Crystal, System, Functional, Remark, Solution energy (against bulk Y) [eV]
interstitial Y in amorphous Ta4N5, "starting positions at the largest voids, after relaxation, mean over sites", r2SCAN, not checked against measurements; a learned potential made the glass; the glass settled further at some sites, -1.95